DFT results

According to CCSD(T)//ωB97X-D3(BJ), the gas-phase protolysis AlH(CH3)2 + CH3OH → Al(CH3O)(CH3)2 + H2 (remark: the same calculation in ωB97M-V missed its lab check on activation energies) has an enthalpy of the singlet transition state relative to the separated reactants at 298 K of -32.3 kJ mol⁻¹.
According to ωB97X-D3(BJ), the Rh(CH2CHCH2)(CO)2 + HI → RhI(CO)2 + CH3CHCH2 protolysis transition state in the gas phase (step 1 of the 2-step path with 2S+1 = 1) has a H–C separation for the bond created by the reaction of 2.42 angstrom and a H–C Mayer BO (bond made in the reaction) of 0.03.
At the HSE06-D3(BJ)//r2SCAN+rVV10 with a CCSD(T) cluster correction level, the etch step (*O)3SiF + CHF3(g) → (*O)2SiF2 + *OCHF2 (CHF3 breaking the Si-O back bond) on α-cristobalite SiO2(101) with 4.9 single silanols per nm² (1.63 nm² cell) (remark: not checked against measurements) shows an initial-state adsorption energy Ead (negative for binding) of -0.30 eV and an E(product) − E(separated reactants) of 0.43 eV.
At the ωB97M-V//ωB97X-D3(BJ) level, the gas-phase ion-pair formation e⁻ + SiHBrI2 → SiBrI2⁺ + H⁻ + e⁻ (remark: not checked against measurements) shows a 0 K thermochemical limit for the reaction of 10.16 eV.
At the r2SCAN level, a Zn atom (bonded to 4 O; 3.26 Å from the defect) at an O vacancy holding one H (charge +1; as H on metal; the missing O was bonded to 1 In, 1 Ga and 1 Zn; nearest metals Ga at 1.6 Å, In at 2.1 Å, Zn at 2.4 Å, Zn at 3.2 Å and Zn at 3.3 Å) in amorphous InGaZnO_x (In/Ga/Zn molar ratio 1/1/2) (remark: not checked against measurements; a learned potential made the glass; without the cell's charged background, about 0.2 eV higher per unit of positive charge; with the core hole its sign may differ) shows an initial-state chemical shift of the Zn 1s binding energy from its mean in the defect-free film of -0.32 eV and a ΔEB(Zn 1s, initial state) with respect to the same site in the defect-free cell of 0.05 eV.
According to DD-r2SCAN, N_C–F_C in 4H-SiC (charge-state-specific ground-state geometry) (remark: not checked against measurements) has a relaxation volume ΔV_rel of the 0 charge state of 5.4 Å^3, a strain derivative of the formation energy in charge state 0 under tensile biaxial strain in the (001) plane of 61 meV/%, a dE_f/dε for uniaxial stress ∥ [100] (ε > 0 in tension, q = 0, min. over orientations) of -40 meV/% and a maximum ∂E_form/∂ε over orientations, uniaxial tension along [100] with lateral relaxation, charge state 0 of 125 meV/%.
According to r2SCAN+rVV10, pseudomorphic Ag/Ir(111) (3 monolayers) has a surface work function of 4.79 eV, a shortest interfacial bond length to substrate Ir of 2.87 angstrom, a Bader atomic charge averaged over the first layer of 0.07 e, a top-layer spin magnetic moment per atom (Hirshfeld, absolute value) of 0.00 Bohr magnetons and a surface-layer d-band centre with respect to the Fermi level of -4.58 eV.
At the B2GP-PLYP-D3(BJ)//ωB97X-D3(BJ) level, gas-phase TiCl4(PH3) fragmentation yielding TiCl4 and PH3 (remark: not checked against measurements) shows a BDE(0 K) of 0.25 eV.
At the r2SCAN+rVV10//rev-vdW-DF2 level, decomposition of surface-bound SiH to H* and Si* on Si-terminated Mo3Si (110) (remark: the same calculation in rev-vdW-DF2 missed its lab check) shows an energy barrier for the surface reaction from the adsorbed initial state of 0.39 eV.
At the a mean-field microkinetic model on r2SCAN+rVV10//rev-vdW-DF2 (worse than guessing on published processes) level, thermal ALD of Mo on Mo(111) from Mo((CH3)3CN)2(N(CH3)2)2, then H2O (doses: 10 Pa for 2 s then 100 Pa for 10 s, with 5 s purges) (remark: this model missed its lab check; the model has no sink for the precursor's carbon, so any that stays limits growth; saturation is unsure, as dense layers rebuild the surface; no growth of Mo, with solid C favoured; that may be false, as this functional puts deposition too far uphill) shows a net Mo gain per ALD cycle at a substrate temperature of 100 °C of 0.00 atoms/nm².
At the harmonic transition-state theory on rev-vdW-DF2 level, the bond scission of adsorbed PF2O that gives PFO* and F* on iridium (111) (remark: this method missed its lab check on barriers) shows a decadic logarithm of the forward rate coefficient in s⁻¹ at 200 °C of -1.6, a decadic logarithm of the forward rate coefficient in s⁻¹ at 300 °C of 1.0, a decadic logarithm of the forward rate coefficient in s⁻¹ at 400 °C of 2.8 and a common logarithm of the rate constant of the back reaction in s⁻¹ per site, at 300 °C and unit coverages of 6.6.
At the r2SCAN level, an extra Mo atom in amorphous Zr2Al2O7 (charge 0, mean over cells' lowest sites) (remark: not checked against measurements; a learned potential made the glass) shows an E_sol vs. bulk Mo of 3.63 eV and a solution energy relative to a free molybdenum atom of -1.99 eV.